{"formula": "Li2B2Se5", "sg": "Cmme", "xc": "Slack's formula on r2SCAN's elastic constants", "κ_lat at 300 K from Slack's equation [W m⁻¹ K⁻¹]": 0.1}
{"formula": "YNb3O6", "sg": "P-62m", "xc": "Slack's formula on r2SCAN's elastic constants", "κ_lat at 300 K from Slack's equation [W m⁻¹ K⁻¹]": 20.5}
{"formula": "MgBe2V2O8", "sg": "P-3", "xc": "Slack's formula on r2SCAN's elastic constants", "κ_lat at 300 K from Slack's equation [W m⁻¹ K⁻¹]": 7.6}
{"formula": "Sr2(CO3)(SeO3)", "sg": "Pm", "xc": "Slack's formula on r2SCAN's elastic constants", "κ_lat at 300 K from Slack's equation [W m⁻¹ K⁻¹]": 3.3}